{"formula": "InAg", "sg": "#187", "case": "+0.75% strain applied along the [112̄0] axis", "xc": "RPBE", "remark": "without LO-TO splitting", "maximum zone-center phonon frequency (no LO-TO splitting) [cm-1]": 138}